Simulation summary

We ran HSE06 hybrid DFT on Ba2SrRuO6 (space group I4/m) (-1.5% biaxial strain in the (001) plane) (remark: not the ground state) and found that its maximum local spin moment is 1.163 μ_B, its strain-induced change in total energy is 4.613 meV/atom and its average in-plane stress (tensile positive) is -3.246 GPa. We ran WC on silver(III) fluoride (space group #182) (at the lattice parameters of CuF3) and found that its softest optical mode frequency at q = 0 (negative if unstable) is 69.04 cm^-1. When the Sr-Mg-In-Pd compound SrMgIn4Pd2 (space group #71) is calculated with optB88-vdW, the average DOS within approximately ±0.4 eV of the Fermi level is 0.390 states/eV per atom. When magnesium mercury zinc sulfide (MgHgZnS3) (space group #25) is calculated with DFT-LDA, the electron effective mass is 0.13 mₑ.